Computed values

With HSE06, we obtain for HfTiO₄ (I4̄m2, tetragonal) ([001] axis strained uniaxially by +3%) a calculated lowest direct bandgap of 4.050 eV.

Calculations on Li₃SrAlTe₄ (P4̄3m, cubic) with PBE0 yield a calculated lowest direct bandgap of 2.922 eV.